Calculations on a bismuth substitutional on sulfur (next to 1 Ge) in melilite-type Sr<sub>2</sub>ZnGe<sub>2</sub>OS<sub>6</sub> (1 in 12) with HLE16 yield a total magnetization of the cell of 0.999 μ_B and a largest atomic spin magnetic moment of 0.454 μ_B. Calculations on a bismuth substitutional on copper in triclinic CuWO<sub>4</sub> (1 in 4) with r2SCAN+rVV10 (remark: not the ground state) yield a total magnetization of the cell of 2 μ_B and a largest atomic spin magnetic moment of 0.532 μ_B. With DFT (r2SCAN), we obtain for a chlorine substitutional on selenium (site 2 of 3) in triclinic Rb<sub>2</sub>Sb<sub>2</sub>SSe<sub>3</sub> (P1, triclinic) (1 in 12) a total magnetization of the cell of 1 μ_B and a largest atomic spin magnetic moment of 0.302 μ_B. Calculations on the neutral nitrogen vacancy (2-fold site) in orthorhombic HPN<sub>2</sub> (P2<sub>1</sub>2<sub>1</sub>2<sub>1</sub>, orthorhombic) (32-atom cell) with DFT-PBEsol yield a total magnetization of the cell of 1 μ_B and a largest atomic spin magnetic moment of 0.121 μ_B. With r2SCAN+rVV10, we obtain for a neutral oxygen interstitial in tetragonal Ba<sub>5</sub>Au<sub>2</sub>O<sub>8</sub> (I4/mmm, tetragonal) (30-atom cell) (remark: doubtful: the moment doesn't fit the electron count, so bands are partly filled on this k-mesh) a total magnetization of the cell of 1.558 μ_B and a largest atomic spin magnetic moment of 0.667 μ_B. With DFT (r2SCAN), we obtain for neutral antisite lead on the selenium sublattice (site 3 of 3) in monoclinic Pb<sub>5</sub>SSe<sub>3</sub>Te (Cm, monoclinic) (30-atom cell) a total magnetization of the cell of 1.994 μ_B and a largest atomic spin magnetic moment of 0.364 μ_B. Calculations on a rhenium substitutional on zinc in wurtzite ZnSe (1 in 24) with DFT-PBEsol (remark: doubtful: the moment doesn't fit the electron count, so bands are partly filled on this k-mesh) yield a total magnetization of the cell of 0.750 μ_B and a largest atomic spin magnetic moment of 0.332 μ_B. Calculations on Ge substituting for As in Sr2As (I4/mmm) (1 in 10) with MS1 yield a total magnetization of the cell of 1 μ_B and a largest atomic spin magnetic moment of 0.034 μ_B. Calculations on a neutral Mg vacancy (6-fold site) in Mg2GaAl3O8 (R3m) (56-atom cell) with DFT-PBEsol yield a total magnetization of the cell of 2 μ_B and a largest atomic spin magnetic moment of 0.349 μ_B. Calculations on the neutral titanium vacancy in trigonal CeTi<sub>2</sub>O<sub>6</sub> (P-31m, trigonal) (27-atom cell) with DFT (r2SCAN) yield a total magnetization of the cell of 4 μ_B and a largest atomic spin magnetic moment of 0.640 μ_B. Calculations on a germanium substitutional on gallium (4-fold site) in orthorhombic SrFeGa<sub>4</sub> (Pmma, orthorhombic) (1 in 16) with r2SCAN+rVV10 (remark: doubtful: a label or description may not fit the structure that was computed) yield a total magnetization of the cell of 6.071 μ_B. With LAK, we obtain for the neutral arsenic vacancy (site 4 of 5) in monoclinic GaAl<sub>5</sub>As<sub>5</sub>Sb (Pm, monoclinic) (48-atom cell) a total magnetization of the cell of 1 μ_B and a largest atomic spin magnetic moment of 0.068 μ_B. Calculations on a neutral Cr vacancy in Mn2Cr3FeO8 (R-3m) (28-atom cell) with r2SCAN+rVV10 yield a total magnetization of the cell of 2 μ_B and a largest atomic spin magnetic moment of 4.063 μ_B. Calculations on As substituting for Se in Mg2CdZnSe4 (I-42m) (1 in 16) with BLYP (remark: doubtful) yield a total magnetization of the cell of 0.333 μ_B and a largest atomic spin magnetic moment of 0.176 μ_B. Calculations on the neutral lanthanum vacancy in hexagonal LaHCl<sub>2</sub> (P6<sub>3</sub>/mmc, hexagonal) (32-atom cell) with rVV10 yield a total magnetization of the cell of 1 μ_B and a largest atomic spin magnetic moment of 0.452 μ_B. With WC, we obtain for a neutral missing Cl atom in cesium tetrachloroplatinate (No. 123) (28-site supercell) a total magnetization of the cell of 1 μ_B and a largest atomic spin magnetic moment of 0.663 μ_B. With r2SCAN+rVV10, we obtain for a neutral N vacancy (2-fold site) in RbLaSiC4N8 (I-4) (30-atom cell) a total magnetization of the cell of 1 μ_B and a largest atomic spin magnetic moment of 0.193 μ_B. Calculations on a neutral As-on-Sn antisite in K2PbSnAs2 (P3m1) (24-atom cell) with WC (remark: doubtful) yield a total magnetization of the cell of 0.086 μ_B and a largest atomic spin magnetic moment of 0.011 μ_B. Calculations on a copper substitutional on palladium in monoclinic Rb<sub>2</sub>PdCl<sub>4</sub>F<sub>2</sub> (C2/m, monoclinic) (1 in 4) with DFT (r2SCAN) yield a total magnetization of the cell of 1.004 μ_B and a largest atomic spin magnetic moment of 0.616 μ_B. With HSE03, we obtain for the neutral copper interstitial in cubic Ba<sub>2</sub>TiSnO<sub>6</sub> (Fm-3m, cubic) (30-atom cell) (remark: doubtful) a total magnetization of the cell of 1 μ_B. Calculations on the neutral fluorine vacancy (2-fold site) in rhombohedral Ag<sub>3</sub>CuF<sub>8</sub> (R-3m, rhombohedral) (24-atom cell) with r2SCAN+rVV10 yield a total magnetization of the cell of 0.926 μ_B and a largest atomic spin magnetic moment of 1.074 μ_B. With hybrid DFT (HSE06), we obtain for the neutral rubidium vacancy (site 2 of 3) in monoclinic Rb<sub>3</sub>KCu<sub>2</sub>P<sub>2</sub> (Pm, monoclinic) (32-atom cell) (remark: doubtful) a total magnetization of the cell of 1 μ_B. Calculations on the neutral cadmium vacancy (next to 4 Te) in orthorhombic Cd<sub>6</sub>STe<sub>5</sub> (C222, orthorhombic) (24-atom cell) with DFT (r2SCAN) (remark: doubtful: the moment doesn't fit the electron count, so bands are partly filled on this k-mesh) yield a total magnetization of the cell of 1.222 μ_B and a largest atomic spin magnetic moment of 0.156 μ_B. Calculations on a selenium substitutional on chlorine (next to 2 Mn) in tetragonal Fr<sub>2</sub>MnCl<sub>4</sub> (I4/mmm, tetragonal) (1 in 16) with GAM (remark: doubtful) yield a total magnetization of the cell of 0.477 μ_B and a largest atomic spin magnetic moment of 4.503 μ_B.